DFT results

Compound & Space group & Method & Result \\
\hline
monoclinic Ag2In2TeS3 & C2, #5 & r2SCAN meta-GGA & bulk modulus B_0 52 GPa \\
beta-cadmium diphosphide & - & AMSET without the carriers' screening of phonons (r2SCAN's bands fitted to HSE06's, with spin-orbit coupling) & AMSET-calculated hole mobility μ_h at 600 K 19 cm2/V·s; maximum p-type power factor at 600 K from AMSET 19.8 μW/(cm K²); Seebeck coefficient calculated with AMSET at 600 K and a hole concentration of 10¹⁹ cm⁻³ 483 uV/K; maximum p-type thermoelectric figure of merit at 600 K (assumed κ_L) 0.85; hole drift mobility along the second-best axis at T = 600 K from AMSET 14 cm2/V·s; polar optical phonon scattering rate of holes in the pure crystal at 600 K 78.4 per ps \\